DFT results

Formula & Case & Functional & Remark & Result \\
\hline
Mn_6 cluster supported on a MoTe2 monolayer & lowest-energy isomer identified, without surface reaction & HSE06+D3(BJ)//r2SCAN+rVV10 & the same calculation in r2SCAN+rVV10 missed its lab check; rests on an intact structure that is metastable against reacting with the surface & binding energy per atom against free atoms (positive if bound) 1.55 eV; energy to split into adsorbed clusters of 4 and 2 atoms 0.87 eV \\
(100) surface of β-ZrF4 & ligand transfer F* + TiCl4 → Cl* + TiFCl3, which hands Cl to a top Zr atom (originally bonded to 6 F; already with 2 Cl in place of as many F), 1.54 nm² surface cell & transition-state theory on rev-vdW-DF2//r2SCAN+rVV10 & r2SCAN+rVV10 missed its lab check on barriers; a higher saddle may lie on the way; other bonds change too; the barrier may be largely the molecule's release from another site; the products lie above the transition state; the saddle may be that of another motion & log10 of the rate of crossing the barrier in s⁻¹ (from the gas at 1 Torr, per free site, 150 °C) 0.1; log10 of the rate of crossing the barrier in s⁻¹ (from the gas at 1 Torr, per free site, 250 °C) 0.1; log10 of the rate of crossing the barrier in s⁻¹ (from the gas at 1 Torr, per free site, 350 °C) 0.0; log10 of the rate constant of crossing the barrier in s⁻¹ (from the adsorbed state, 150 °C) 7.6; log10 of the rate constant of crossing the barrier in s⁻¹ (from the adsorbed state, 250 °C) 8.5; log10 of the rate constant of crossing the barrier in s⁻¹ (from the adsorbed state, 350 °C) 9.1 \\